Within r²SCAN, a Mg_In center (site 1 of 3) in Sc₂In₃GaN₆ in P3m1 (1/9 substitution) is found to have a cell length a of 3.220 Å, a lattice parameter c of 15.54 Å, an average bond length at the dopant site (6 nearest neighbors) of 2.306 Å and a relative change in volume per atom of -0.858 %.
Within HSE, FeGa₃ in P4₂/mnm is found to have a theoretical energy band gap of 0.90 eV.